{"compound": "triclinic MgMn2P2O8F2", "space_group": "P1, No. 1", "system": "neutral F vacancy (V_F) (next to 2 Mn), 30-atom supercell, elemental reference states", "method": "HSE06", "defect formation energy [eV]": 3.03}
{"compound": "YScGa", "space_group": "P4/nmm", "system": "neutral Ga-on-Y antisite, 24-atom cell", "method": "GAM", "density of states within about 0.4 eV of the Fermi level [states/eV per atom]": 1.191}
{"compound": "tetragonal Zr2PtNi2", "space_group": "P4/mbm, No. 127", "system": "Pd dopant on a Pt site (Pd_Pt), substitution level 1/6", "method": "LDA", "density of states within about 0.4 eV of the Fermi level [states/eV per atom]": 0.685}
{"compound": "monoclinic MgSn2HgTe4", "space_group": "P2/m, No. 10", "system": "neutral Sn vacancy (V_Sn) (site 2 of 2), 32-atom supercell, elemental reference states", "method": "AM05", "remark": "doubtful: it includes the strain energy of another functional's geometry", "defect formation energy [eV]": 0.51}
{"compound": "tetragonal MgCdSSe", "space_group": "P4/mmm, No. 123", "system": "Ga dopant on a Mg site (Ga_Mg), substitution level 1/8", "method": "PBEsol", "density of states within about 0.4 eV of the Fermi level [states/eV per atom]": 0.092}
{"compound": "monoclinic SiGe", "space_group": "Cm, No. 8", "system": "Al dopant on a Si site (Al_Si) (next to 3 Ge and 1 Si), substitution level 1/18", "method": "SevenNet-0 (machine-learned potential)", "substitution energy [eV]": 0.11}
{"compound": "Heusler NbRu2Al", "system": "Fe dopant on a Ru site (Fe_Ru), substitution level 1/16", "method": "HISS", "density of states within about 0.4 eV of the Fermi level [states/eV per atom]": 0.009}
{"compound": "trigonal Y3ScC2Se2(11-20) surface", "space_group": "P3m1, No. 156", "system": "film thickness 5.5 Å", "method": "HISS", "ionization energy [eV]": 4.06}
{"compound": "tetragonal MgNb2Rh3", "space_group": "P4/mmm, No. 123", "method": "r2SCAN", "lattice constant a [Å]": 2.934, "lattice constant c [Å]": 10.74, "density [g/cm³]": 9.315, "mean distance to the nearest neighbour [Å]": 2.725, "shortest distance between two atoms [Å]": 2.709}
{"compound": "tetragonal Hf2MoRu(110) surface", "space_group": "P4/mmm, No. 123", "system": "film thickness 6.8 Å", "method": "r2SCAN", "density of states within about 0.2 eV of the Fermi level [states/eV per atom]": 1.248}
{"compound": "orthorhombic In2SnMoO8(100) surface", "space_group": "Cmmm, No. 65", "system": "film thickness 10.0 Å", "method": "PET-MAD-S 1.6 (machine-learned potential)", "surface energy [J/m2]": 2.04}
{"compound": "LiNbO3-type LiUO3(11-20) surface", "system": "film thickness 5.4 Å", "method": "r2SCAN", "net moment [μB/atom]": 0.20}
{"compound": "AlB2-type chromium diboride(10-11) surface", "system": "film thickness 5.8 Å", "method": "r2SCAN", "density of states within about 0.2 eV of the Fermi level [states/eV per atom]": 0.409, "spin polarisation near the Fermi level [%]": -26.68, "largest spin moment on one atom [μB]": 1.274}
{"compound": "LaPt2Ag3", "space_group": "P6/mmm", "method": "HSE12s", "density of states within about 0.4 eV of the Fermi level [states/eV per atom]": 0.298}
{"compound": "tetragonal Ga3Al3N4P2", "space_group": "P-4m2, No. 115", "system": "C dopant on a P site (C_P), substitution level 1/8", "method": "HSE12", "remark": "doubtful", "net spin moment of the cell [μB]": 0.000, "largest spin moment on one atom [μB]": 0.000}
{"compound": "tetragonal CdZn4S3Se2(100) surface", "space_group": "I-4m2, No. 119", "system": "film thickness 5.9 Å", "method": "PET-OMat-S (machine-learned potential)", "surface energy [J/m2]": 0.37}